Calculated properties

Er-doped wurtzite GaN with Er on 25% of cation sites, zero pressure, one Ga36Er12N48 SQS, single-domain state
functional: r²SCAN
remark: not checked against measurements
e33: 1.50 C/m²
e31: -0.57 C/m²
e15: -0.29 C/m²
effective thin-film piezoelectric coefficient e31,f: -1.24 C/m²

wurtzite Al0.83Sc0.17N with charge-compensating vacancies on 4.17% of cation sites and 4.17% of N sites, zero pressure, one Al38Sc8N46 SQS, single-domain state
functional: r²SCAN
e33: 2.09 C/m²
e31: -0.73 C/m²
e15: -0.25 C/m²
effective thin-film piezoelectric coefficient e31,f: -1.77 C/m²

wurtzite AlN with Ca on 12.5% of the cation sites and Zr on 12.5% of the cation sites, stress-free, one quasi-random Al36Ca6Zr6N48 cell, single domain
functional: GGA-PBEsol
remark: not checked against measurements
e33: 2.12 C/m²
e31: -0.70 C/m²
e15: -0.31 C/m²
effective thin-film piezoelectric coefficient e31,f: -1.83 C/m²

polar orthorhombic (Pca21) HfO2, single-domain (011) epitaxial film at +3% in-plane biaxial strain, 1 ∥ long axis, 3 ∥ polarization defined relative to the fluorite phase
functional: r2SCAN+rVV10
remark: not checked against measurements
e33: -2.14 C/m²
e31: -4.24 C/m²
e32: -2.23 C/m²
e15: -0.77 C/m²
e24: 0.47 C/m²

ZrO2 (polar orthorhombic, Pca2_1) co-doped with Gd on 3.12% and Sc on 3.12% of cation sites, with charge-compensating vacancies on 1.56% of the O sublattice, at zero stress, single quasirandom Zr30GdScO63 supercell without domain walls, tensor axes: 1 long axis, 3 along P (P = 0 in fluorite)
functional: GGA-PBEsol
remark: not checked against measurements
e33: -1.39 C/m²
e31: -1.27 C/m²
e32: -1.57 C/m²
e15: -0.20 C/m²
e24: 0.78 C/m²

polar orthorhombic (Pca21) HfO2 with Al on 12.5% of the cation sites and compensating vacancies on 3.12% of the O sites, with the dopants filling adjacent cation planes in turn, normal to the polar phase's a axis, stress-free, Hf28Al4O62 cell, single domain, axis 1 the long one and 3 along the polarization as counted from fluorite
functional: HSE
remark: not checked against measurements; the polar phase is strongly distorted
e33: -2.74 C/m²
e31: -3.57 C/m²
e32: -1.89 C/m²
e15: -0.42 C/m²
e24: 0.23 C/m²

wurtzite GaN co-doped with Zn (4.17% of cation sites) and Ti (4.17% of cation sites), zero pressure, one Ga44Zn2Ti2N48 SQS, single-domain state
functional: r²SCAN
remark: not checked against measurements
e33: 0.75 C/m²
e31: -0.39 C/m²
e15: -0.26 C/m²
effective thin-film piezoelectric coefficient e31,f: -0.58 C/m²

wurtzite-type AlN with Sc substituting 25% of the cations in c-axis-oriented columns, Al36Sc12N48 supercell, cell relaxed to zero stress, no domain walls
functional: GGA-PBEsol
e33: 2.30 C/m²
e31: -0.74 C/m²
e15: -0.29 C/m²
effective thin-film piezoelectric coefficient e31,f: -1.96 C/m²

Ce-doped polar orthorhombic Hf0.5Zr0.5O2 (Pca2₁) with Ce on 6.25% of cation sites, at zero stress, single quasirandom Hf15Zr15Ce2O64 supercell without domain walls, tensor axes: 1 long axis, 3 along P (P = 0 in fluorite)
functional: LDA
remark: not checked against measurements
e33: -1.71 C/m²
e31: -1.17 C/m²
e32: -1.54 C/m²
e15: -0.12 C/m²
e24: 0.75 C/m²

B-doped wurtzite AlN with B on 16.7% of cation sites, zero pressure, one Al40B8N48 SQS, single-domain state
functional: r2SCAN+rVV10
remark: not checked against measurements
e33: 1.18 C/m²
e31: -0.46 C/m²
e15: -0.13 C/m²
effective thin-film piezoelectric coefficient e31,f: -0.81 C/m²

Ga-doped wurtzite AlN with Ga on 66.7% of cation sites, zero pressure, one Ga32Al16N48 SQS, single-domain state
functional: HSE
remark: not checked against measurements
e33: 0.97 C/m²
e31: -0.47 C/m²
e15: -0.32 C/m²
effective thin-film piezoelectric coefficient e31,f: -0.71 C/m²

vacancy-compensated Sc-doped Pca2₁ Hf0.5Zr0.5O2, Sc on 12.5% of cation sites and vacancies on 3.12% of O sites, film orientation (111), biaxial strain 0%, alloy model: one Hf14Zr14Sc4O62 SQS, domain state: single, tensor axes: 1 = long axis, 3 = P direction from the fluorite reference
functional: LDA
remark: not checked against measurements; the polar phase is strongly distorted; functionals disagree widely
e33: -0.04 C/m²